r²SCAN gives Zn on Ga's site at the threading mixed (a+c) dislocation in GaN in P63mc (Burgers vector 1/3⟨11-23⟩, line along [0001], glide plane (1-100), lowest core structure found, one defect per 10.4 Å of line) (remark: this method missed its lab check in Si; may not be converged with the cell's size) a defect–dislocation binding energy for q = -1, positive for attraction of 0.79 eV, a defect–dislocation binding energy for q = +1, positive for attraction of 2.03 eV and a defect–dislocation binding energy for q = 0, positive for attraction of 1.55 eV. r²SCAN gives Si-site Ge impurity at the basal 30° Shockley partial dislocation with C core in carborundum in P6_3mc, No. 186 (4H polytype, Burgers vector 1/3⟨1-100⟩, line along ⟨11-20⟩, glide plane (0001), core structure: glide set, with its core atoms paired along the line, one defect per 12.3 Å of line) (remark: this method missed its lab check in Si) a defect–dislocation binding energy at EF = EV + 0.44 eV, positive for attraction of 0.26 eV and a defect–dislocation binding energy at EF = EV + 1.85 eV, positive for attraction of 0.37 eV.